Simulation summary

Q: What does HSE06 on r2SCAN geometries give for an O atom (bonded to 1 In and 3 Zn; 2.99 Å from the defect) at interstitial H (charge -1; as a hydroxyl; nearest metals Zn at 2.4 Å, Zn at 2.5 Å, Zn at 2.8 Å, Zn at 2.8 Å and Zn at 2.8 Å) in amorphous InZnO_x (In/Zn = 1/1) (remark: such values missed their lab check; a learned potential made the glass; it may ionize in a larger cell; metals trap two of the electrons, and in HSE06 such forms are almost never as stable as charge +1)?
A: The oxygen-17 quadrupolar coupling C_Q is -2.70 MHz.

Task: estimate the LAK on r2SCAN geometries result for an O atom (bonded to 2 In, 1 Ga and 1 Zn at 1.96 to 2.33 Å) in In-Ga-Zn oxide (amorphous, 2:3:1 metal atomic ratio) (defect-free, quenched sample 6) (remark: such values missed their lab check; a learned potential made the glass).
Answer: oxygen-17 quadrupolar coupling C_Q -1.99 MHz

Q: What does LAK on r2SCAN geometries give for an O atom (bonded to 3 In; 3.46 Å from the defect) at interstitial H (charge -1; as H on metal; nearest metals Zn at 1.6 Å, In at 1.9 Å, Ga at 2.5 Å, Ga at 3.0 Å and Ga at 3.4 Å) in In-Ga-Zn oxide (amorphous, 1:1:2 metal atomic ratio) (remark: such values missed their lab check; a learned potential made the glass; usually not the lowest form at this charge; includes a lasting rearrangement of the glass)?
A: The oxygen-17 quadrupolar coupling C_Q is 4.81 MHz.

Q: What does LAK on r2SCAN geometries give for an O atom (bonded to 1 In and 3 Zn; 2.74 Å from the defect) at interstitial H (charge -1; as a hydroxyl; nearest metals Zn at 2.4 Å, In at 2.5 Å, Zn at 2.8 Å, Zn at 2.8 Å and Zn at 2.9 Å) in amorphous In-Zn oxide (In:Zn = 2:1) (remark: such values missed their lab check; a learned potential made the glass; it may ionize in a larger cell; metals trap two of the electrons, and in HSE06 such forms are almost never as stable as charge +1; includes a lasting rearrangement of the glass)?
A: The oxygen-17 quadrupolar coupling C_Q is 2.67 MHz.